Computed values

r2SCAN+rVV10 run on Fr₄H₃F in Pm-3m, no. 221 finished: m*_DOS (electrons) = 0.38 m_0, effective density of states in the conduction band at 300 K = 5.8e+18 per cm³, energy distance from the lowest conduction band to the next = 0.32 eV, mh = 0.59 m_0, DOS effective mass m*_DOS (holes) = 1.2 m_0, NV (300 K) = 3.2e+19 per cm³
DFT-HSE06 run on Ge₃Ir₂Te₃ in R-3, no. 148 finished: calculated minimum direct energy gap = 1.25 eV, calculated band gap including spin-orbit coupling = 1.23 eV, calculated lowest direct energy gap with spin–orbit effects = 1.23 eV